Crystal & Symmetry & Method & Remark & Mean distance from the Sb site to its first shell of neighbours [Å] \\
\hline
InAlBSb3 & Cm & DFT (r2SCAN) & - & 2.491 \\
AlBIn$_{2}$Sb$_{4}$ & No. 38 & DFT (r2SCAN) & doubtful: the result may have an error that comes from the set-up or the analysis & 2.558 \\
AlB$_{2}$GaSb$_{4}$ & No. 8 & DFT (r2SCAN) & - & 2.338 \\
BGa$_{3}$NSb$_{3}$ & No. 8 & DFT (r2SCAN) & - & 2.558 \\
B$_{3}$GaInSb$_{5}$ & No. 8 & DFT (r2SCAN) & doubtful: the result may have an error that comes from the set-up or the analysis & 2.406 \\
AlB$_{2}$Ga$_{2}$Sb$_{5}$ & No. 8 & DFT (r2SCAN) & - & 2.471 \\
AlAsN$_{3}$Sb$_{3}$ & No. 6 & DFT (PBEsol) & - & 2.223 \\
As$_{3}$Ga$_{3}$NSb & No. 6 & DFT (r2SCAN) & - & 2.257 \\